r²SCAN+rVV10 run on CH2 adsorbed on bare Ge(100), with buckled dimers (p(2×2)), coverage 0.78 per nm², reacted: its C on 2 Ge, inserted into a surface bond, and in the surface 1 Ge-Ge bond opened (remark: this method missed its lab check; other products may be lower) finished: adsorption energy with surface reaction, referenced to the gas-phase molecule (exothermic negative) = -4.05 eV
r²SCAN+rVV10 run on TaCl5 adsorbed on Mo(110), with half a layer of O in threefold hollows (2×1), coverage 0.89 per nm², reacted: split into TaCl4 (on Mo and O) and Cl (on Mo), 1 Ta-Cl bond opened (remark: not checked against measurements; other products may be lower) finished: adsorption energy with surface reaction, referenced to the gas-phase molecule (exothermic negative) = -3.44 eV
r²SCAN+rVV10 run on CH2 adsorbed on amorphous Al2O3 with 7.2 OH per nm², coverage 0.90 per nm², reacted: CH3 (with H from the surface, on O) (remark: not checked against measurements; one small patch, and a learned potential made the glass; the surface is metastable, as it has a lower form; other products may be lower) finished: adsorption energy with surface reaction, referenced to the gas-phase molecule (exothermic negative) = -3.85 eV
r²SCAN+rVV10 run on AlMe3 adsorbed on bare rutile SnO2(110), coverage 0.78 per nm², reacted: split into AlCH3 (on O) and C2H6 (unbound), 2 Al-C bonds opened and 1 C-C bond formed (remark: not checked against measurements; electrons probably enter the slab's conduction band, so it's sensitive to the cell and method; depends on the slab's thickness; counts from the monomer, though the vapour can be largely dimers; other products may be lower) finished: adsorption energy with surface reaction, referenced to the gas-phase molecule (exothermic negative) = -3.92 eV
r²SCAN+rVV10 run on F2 adsorbed on F-terminated Si(100)-(2×1) with one F per dimer atom, coverage 0.85 per nm², reacted: split into 2 × F (on Si), 1 F-F bond opened (remark: not checked against measurements; other products may be lower) finished: adsorption energy with surface reaction, referenced to the gas-phase molecule (exothermic negative) = -8.54 eV
HSE06-D3//r²SCAN+rVV10 run on atomic O adsorbed on α-cristobalite SiO2(101) with 4.9 NH2 per nm², coverage 0.61 per nm², reacted: NOH2 (with NH2 from the surface, on Si) (remark: not checked against measurements; the surface is metastable, as it has a lower form; other products may be lower) finished: adsorption energy with surface reaction, referenced to the gas-phase molecule (exothermic negative) = -3.08 eV
r²SCAN+rVV10 run on CF2 adsorbed on TiN(111), with a full layer of NH in the places of the next N, coverage 1.08 per nm², reacted: CHF2 (with H from the surface, on N) (remark: not checked against measurements; an idealized termination; other products may be lower) finished: adsorption energy with surface reaction, referenced to the gas-phase molecule (exothermic negative) = -3.36 eV
ωB97M-V//r²SCAN+rVV10 run on adsorbed H2S on a bare monoclinic HfO2 (001) surface, coverage 0.95 per nm², reacted: split into SH (on Hf) and H (on O), 1 S-H bond opened (remark: not checked against measurements; the surface is metastable, as it has a lower form; other products may be lower) finished: adsorption energy with surface reaction, referenced to the gas-phase molecule (exothermic negative) = -2.42 eV
rev-vdW-DF2 run on N2O adsorbed on the bare (110) facet of Ta, coverage 0.81 per nm², reacted: split into N2 (on Ta) and O (on Ta), 1 N-O bond opened (remark: the same calculation in r2SCAN+rVV10 missed its lab check; other products may be lower) finished: adsorption energy with surface reaction, referenced to the gas-phase molecule (exothermic negative) = -7.57 eV
rev-vdW-DF2//r²SCAN+rVV10 run on AlCl3(ads) on bare β-phase Si3N4(0001), coverage 0.67 per nm², reacted: split into Al (on N) and 3 × Cl (on Si), 3 Al-Cl bonds opened (remark: not checked against measurements; counts from the monomer, though the vapour can be largely dimers; the surface is metastable, as it has a lower form; other products may be lower) finished: adsorption energy with surface reaction, referenced to the gas-phase molecule (exothermic negative) = -5.33 eV
r²SCAN+rVV10 run on ClF3 adsorbate on a hydroxylated monoclinic ZrO2(-111) surface with a bridging OH coverage of 4.5 per nm², coverage 0.75 per nm², reacted: split into FCl (on O) and 2 × F (on Zr), 2 Cl-F bonds opened (remark: not checked against measurements; other products may be lower) finished: adsorption energy with surface reaction, referenced to the gas-phase molecule (exothermic negative) = -3.01 eV
rev-vdW-DF2//r²SCAN+rVV10 run on SiMe3Cl adsorbed on GaN(0001), with OH on three in four of the top Ga atoms and H2O on the rest, coverage 0.95 per nm², reacted: split into SiC3H10O (with OH from the surface, unbound) and Cl (on Ga), 1 Si-Cl bond opened (remark: not checked against measurements; the slab has an unscreened polarization field; the surface is metastable, as it has a lower form; other products may be lower) finished: adsorption energy with surface reaction, referenced to the gas-phase molecule (exothermic negative) = -1.21 eV
HSE06-D3//r²SCAN+rVV10 run on F2 adsorbed on Si0.5Ge0.5(100)-(2×1), with one Cl on each dimer atom, coverage 0.82 per nm², reacted: split into 2 × F (on Si), 1 F-F bond opened (remark: not checked against measurements; one random arrangement of the alloy; other products may be lower) finished: adsorption energy with surface reaction, referenced to the gas-phase molecule (exothermic negative) = -6.72 eV
vdW-DF2 run on SiCl2 adsorbed on bare Ir(111), coverage 0.98 per nm², reacted: split into SiCl (on Ir) and Cl (on Ir), 1 Si-Cl bond opened (remark: the same calculation in r2SCAN+rVV10 missed its lab check; other products may be lower) finished: adsorption energy with surface reaction, referenced to the gas-phase molecule (exothermic negative) = -2.46 eV
rev-vdW-DF2//r²SCAN+rVV10 run on ZrCp(NMe2)3 adsorbed on bare rutile TiO2(110), coverage 0.87 per nm², reacted: split into ZrC9H17N2 (on O and Ti) and C2H6N (on Ti), 1 Zr-N bond opened (remark: not checked against measurements; depends on the slab's thickness; other products may be lower) finished: adsorption energy with surface reaction, referenced to the gas-phase molecule (exothermic negative) = -3.61 eV
r²SCAN+rVV10 run on Sn(NMe2)4 adsorbed on amorphous InGaZnO4 with 6.9 OH per nm², coverage 0.86 per nm², reacted: SnC8H25N4 (with H from the surface, on Ga and O) (remark: not checked against measurements; one small patch, and a learned potential made the glass; the surface is metastable, as it has a lower form; other products may be lower) finished: adsorption energy with surface reaction, referenced to the gas-phase molecule (exothermic negative) = -2.62 eV
vdW-DF2 run on SiH4 adsorbed on the bare (111) facet of Pt, coverage 0.94 per nm², reacted: split into SiH (on Pt) and 3 × H (on Pt), 3 Si-H bonds opened (remark: the same calculation in r2SCAN+rVV10 missed its lab check) finished: adsorption energy with surface reaction, referenced to the gas-phase molecule (exothermic negative) = -1.84 eV
vdW-DF2 run on hexafluorobutadiene adsorbed on bare CoSi2(111), ending in a Si-Co-Si trilayer, coverage 0.91 per nm², reacted: split into C4F5 (on Co and Si) and F (on Si), 1 C-F bond opened (remark: not checked against measurements; other products may be lower) finished: adsorption energy with surface reaction, referenced to the gas-phase molecule (exothermic negative) = -2.68 eV
rev-vdW-DF2//r²SCAN+rVV10 run on EtSH adsorbed on hydroxylated wurtzite ZnO(0001), with 5.6 bridging OH per nm², coverage 0.92 per nm², reacted: split into C2H5S (on Zn) and H (on O), 1 S-H bond opened (remark: not checked against measurements; the slab has an unscreened polarization field; other products may be lower) finished: adsorption energy with surface reaction, referenced to the gas-phase molecule (exothermic negative) = -1.76 eV
r²SCAN+rVV10 run on SiH2 adsorbed on the bare (0001) facet of Ru, coverage 0.99 per nm², reacted: split into SiH (on Ru) and H (on Ru), 1 Si-H bond opened (remark: this method missed its lab check; other products may be lower) finished: adsorption energy with surface reaction, referenced to the gas-phase molecule (exothermic negative) = -5.30 eV
HSE06-D3//r²SCAN+rVV10 run on HfCl4 adsorbed on fluorinated β-Ga2O3(010) with 2.9 terminal and 8.7 bridging F per nm², coverage 0.73 per nm², reacted: split into HfCl3 (on F and Ga) and Cl (on Ga), 1 Hf-Cl bond opened (remark: not checked against measurements; the surface is metastable, as it has a lower form; other products may be lower) finished: adsorption energy with surface reaction, referenced to the gas-phase molecule (exothermic negative) = -2.40 eV
rev-vdW-DF2 run on SiBr4 adsorbed on the bare (110) facet of W, coverage 0.88 per nm², reacted: split into SiBr (on W) and 3 × Br (on W), 3 Br-Si bonds opened (remark: the same calculation in r2SCAN+rVV10 missed its lab check) finished: adsorption energy with surface reaction, referenced to the gas-phase molecule (exothermic negative) = -6.21 eV
ωB97M-V//r²SCAN+rVV10 run on hexafluoroacetylacetone (enol) adsorbed on AlN(0001), with NH2 on three in four of the top Al atoms and NH3 on the rest, coverage 1.00 per nm², reacted: split into C5HO2F6 (unbound) and H (on N), 1 O-H bond opened (remark: not checked against measurements; the slab has an unscreened polarization field; other products may be lower) finished: adsorption energy with surface reaction, referenced to the gas-phase molecule (exothermic negative) = -1.35 eV
rev-vdW-DF2 run on AlMe2(OiPr) adsorbed on bare Ni(111), coverage 1.20 per nm², reacted: split into AlC4H10O (on Ni) and CH3 (on Ni), 1 Al-C bond opened (remark: the same calculation in r2SCAN+rVV10 missed its lab check; counts from the monomer, though the vapour can be largely dimers; other products may be lower) finished: adsorption energy with surface reaction, referenced to the gas-phase molecule (exothermic negative) = -2.20 eV